Calculated properties

rev-vdW-DF2//r²SCAN+rVV10 run on atomic F adsorbed on α-cristobalite SiO2(101) with 4.9 single silanols per nm², coverage 0.61 per nm², reacted: HF (with H from the surface, unbound) (remark: the same calculation in r2SCAN+rVV10 missed its lab check; other products may be lower) finished: reactive adsorption energy from the gas (negative if exothermic) = -1.36 eV